Computed values

We ran HSE06 on monoclinic Ag2AlInO4 (space group No. 12) (remark: doubtful: it includes the strain energy of another functional's geometry) and found that its energy of mixing ΔE_mix (reference states: AgAlO2 and AgInO2, both in space group R-3m) is 58.71 meV/atom.